B3LYP gives orthorhombic SnPb4SeTe3S (space group Imm2) (remark: doubtful: it includes the strain energy of another functional's geometry) an energy of mixing from Pb4SnSeTe4 and Pb4SnSeS4 in the Imm2 structure of 24.25 meV/atom.